DFT results

Calculations on a near-interface O interstitial at Al2O3 on Al0.25Ga0.75N(0001) (4.8 Å into the Al0.25Ga0.75N from interface 1, the Ga face, (0001), of Al0.25Ga0.75N against Al2O3, bonded to 2 Al + 2 Ga at charge +2, bonded to 3 Al at charge -2) with DFT-HSE06 (remark: one site in one model; the defect moves or rebonds away from this site) yield a net spin moment (charge state 0) of 0.00 μB, a length of the O atom's shortest bond, to N (charge state 0) of 1.445 Å and an intrinsic atomic orbital (IAO) charge of the O atom (charge state 0) of -0.57 e. Calculations on oxygen vacancy near the interface of silicon (001) with Al2O3 (5.3 Å into amorphous Al2O3 from interface 2, the lower (001) face of Si against Al2O3, site bonded to 3 Al) with DFT-HSE06 (remark: one site in one model) yield a net spin moment (charge state +1) of 1 μB, a shortest distance across the vacancy, Al-Al (charge state +1) of 3.35 Å and a largest Hirshfeld spin of one atom, on Al (charge state +1) of 0.58 μB. With DFT-HSE06, we obtain for an N-vacancy–2F complex near the interface of a Si3N4 overlayer on the polar GaN faces (depth 1.4 Å in a-Si3N4 from interface 2 with the N face (000-1) of GaN) (remark: one site in one model) a net spin moment (charge state 0) of 1 μB and a largest Hirshfeld spin of one atom, on N (charge state 0) of 0.74 μB. Calculations on near-interface Sn_Ga in an a-Al2O3/a-InGa3Zn2O8 stack (within a-InGa3Zn2O8, 2.2 Å beyond interface 1, first shell of 4 O) with DFT-HSE06 (remark: one site in one model) yield a net spin moment (charge state +1) of 0.00 μB, a length of the Sn atom's shortest bond, to O (charge state +1) of 1.976 Å and an intrinsic atomic orbital (IAO) charge of the Sn atom (charge state +1) of 1.78 e. With DFT-HSE06, we obtain for a Ga vacancy near the interface of SiO2 on the polar faces of Al0.25Ga0.75N (1.2 Å into the Al0.25Ga0.75N from interface 2, the N face, (000-1), of Al0.25Ga0.75N against SiO2, at a site bonded to 4 N) (remark: one site in one model; the defect moves or rebonds away from this site) a net spin moment (charge state -2) of 1 μB, a shortest distance across the vacancy, N-N (charge state -2) of 2.83 Å and a largest Hirshfeld spin of one atom, on N (charge state -2) of 0.64 μB. With DFT-HSE06, we obtain for an interstitial H atom near the interface of In0.5Ga0.5P strained in-plane to GaAs(001) (distance from interface 1 4.2 Å into GaAs, charge +1 structure bonded to 1 As + 1 Ga, charge -1 structure bonded to 1 Ga) (remark: one site in one model) a net spin moment (charge state +1) of 0.00 μB, a length of the H atom's shortest bond, to As (charge state +1) of 1.528 Å and an intrinsic atomic orbital (IAO) charge of the H atom (charge state +1) of -0.05 e. With RPBE-D3(0) on r2SCAN+rVV10 geometries, we obtain for one H atom on freestanding graphene with a 21.8° 5-7 tilt boundary (at the transition state for permeation) (remark: bonds of the sheet break open) a net spin moment of 1 μB. With DFT-HSE06, we obtain for an O vacancy with added F near the interface of amorphous SiO2 on amorphous InGaZnO4 (0.1 Å into the amorphous SiO2 from interface 2) (remark: one site in one model) a net spin moment (charge state +1) of 0.00 μB, a length of the F atom's shortest bond, to Si (charge state +1) of 1.637 Å and an intrinsic atomic orbital (IAO) charge of the F atom (charge state +1) of -0.54 e. Calculations on a near-interface O vacancy at the nitrided SiO2/Si(110) interface (within a-SiO2, 3.4 Å beyond interface 1, first shell of 2 Si) with DFT-HSE06 (remark: one site in one model) yield a net spin moment (charge state +1) of 1 μB, a shortest distance across the vacancy, Si-Si (charge state +1) of 4.79 Å and a largest Hirshfeld spin of one atom, on Si (charge state +1) of 0.63 μB. Calculations on an O vacancy with 2 N in place of 2 O beside it near the interface of orthorhombic Hf0.5Zr0.5O2(100) on amorphous Al2O3 (distance from interface 1 into the amorphous Al2O3: 0.7 Å) with DFT-HSE06 (remark: one site in one model) yield a net spin moment (charge state +2) of 0.00 μB. With DFT-HSE06, we obtain for H_i near the Al2O3/InP(001) interface with In termination (1.7 Å into the InP from interface 2, the lower cation-terminated (001) face of InP against Al2O3, bonded to 1 P at charge +1, bonded to 1 P at charge -1) (remark: one site in one model) a net spin moment (charge state 0) of 1 μB, a length of the H atom's shortest bond, to P (charge state 0) of 1.416 Å, an intrinsic atomic orbital (IAO) charge of the H atom (charge state 0) of -0.01 e and a largest Hirshfeld spin of one atom, on In (charge state 0) of 0.32 μB. With DFT-HSE06, we obtain for a substitutional silicon defect (Si_C) near the Al2O3-on-SiC interface (4H polytype, (0001) plane) (3.2 Å inside 4H-SiC from interface 2, where its C face (000-1) meets Al2O3, site bonded to 4 Si) (remark: one site in one model) a net spin moment (charge state -2) of 0.00 μB, a length of the Si atom's shortest bond, to C (charge state -2) of 1.898 Å and an intrinsic atomic orbital (IAO) charge of the Si atom (charge state -2) of 0.09 e.